DFT results

Crystal	Space group	System	Theory	Remark	Result
ZrTaC2 (zirconium tantalum carbide)	P4/nmm	(001) surface plane, 9.1 Å thick film	r2SCAN	-	density of states within about 0.2 eV of the Fermi level 0.264 states/eV per atom
Mg2NF(110) surface	I41/amd	7.4 Å thick film	r2SCAN	-	surface energy 2.38 J/m2
La-Ru-Al compound La5Ru3Al2	I213	Mn dopant on a Ru site (MnRu), sublattice concentration 1/12	PBE0	-	largest spin moment on one atom 4.113 μB
La2PtN2	I4/mmm	(110) surface, 10.5 Å film	HSE06	-	electron affinity 2.67 eV
Zr4S5SeTe2	Pm	2D slab, 1-layer-thick film	HSE06+D3(BJ)	doubtful: this k-mesh is coarse for a metal	electron affinity 4.92 eV
ordered In0.625Ga0.375Sb	P1	-	r2SCAN	-	calculated gap between filled and empty levels 0.000 eV
Co-Ni-Al compound Co2NiAl	I-4m2	-	MACE-MPA-0 (machine-learned potential)	-	volume 11.4 Å³/atom
Ba2CuTeO6	C2/m	neutral Ba vacancy (12-fold site), 40-atom cell	PBE0-1/3	-	calculated gap between filled and empty levels 2.571 eV; net spin moment of the cell 4 μB; largest spin moment on one atom 0.999 μB
La3RhO7 (lanthanum rhodium oxide)	Cmcm	-	r2SCAN	-	volume 14.4 Å³/atom
Ta-Ru-Co compound TaRuCo	P63/mmc	(10-10) surface plane, 10.9 Å thick film	PBEsol	-	net moment 0.08 μB/atom
Ti2Pt	I4/mmm	neutral O interstitial, 27-atom cell, from the pure elements	MACE-MPA-0 (machine-learned potential)	-	defect formation energy -3.52 eV
Zr-Ga-Al compound ZrGaAl2	P4/mmm	Hf dopant on a Zr site (HfZr), sublattice concentration 1/8	PBEsol	-	substitution energy 0.42 eV
Ti-Pt-Ga compound TiPtGa	P63/mmc	-	r²SCAN-L	-	density of states within about 0.4 eV of the Fermi level 0.670 states/eV per atom
NbVMo3	Cmcm	(110) surface, 8.5 Å film	PET-MAD-S 1.6 (machine-learned potential)	-	surface energy 2.96 J/m2
Pt3Cu2Al10	C2/m	neutral Al interstitial, 45-atom cell, from the pure elements	r2SCAN	doubtful	defect formation energy 0.00 eV
Ni6SiS2	I4mm	(100) surface, 6.9 Å film	SG4	-	density of states within about 0.2 eV of the Fermi level 0.783 states/eV per atom
Hg7STe6	I-4m2	Au substituting for Hg (site 4 of 4), 1 in 14	LDA	doubtful	net spin moment of the cell 0.001 μB; largest spin moment on one atom 0.000 μB
ordered Mg0.5Hg0.5Se	P1	Au dopant on a Hg site (AuHg) (site 2 of 2), Au doping level: 12.5%	r²SCAN+D4	doubtful	calculated widest gap near the Fermi level 0.733 eV
Hf-Nb-Mo compound HfNb2Mo	P4/mmm	vanadium dopant on a Nb site, sublattice concentration 1/16	HSE12s	-	density of states within about 0.4 eV of the Fermi level 0.978 states/eV per atom
CuSnZnMnSe4	C2	-	r2SCAN	-	net moment 0.52 μB/atom
La-Ir-Zn compound LaIrZn	P31m	Al dopant on a Zn site (AlZn), sublattice concentration 1/9	PBEsol	-	substitution energy -0.75 eV
La4Au6CuAgAl8	I-42m	-	SevenNet-0 (machine-learned potential)	-	energy of formation -0.71 eV/atom
AgBi3O4Br2	Amm2	-	r2SCAN	doubtful	hole mass (harmonic mean over directions) 4.178 m_e
La2Au4GaSi3 (lanthanum gold gallium silicide)	P-4m2	neutral La monovacancy (VLa), 30-atom simulation cell	HISS	-	density of states within about 0.4 eV of the Fermi level 0.319 states/eV per atom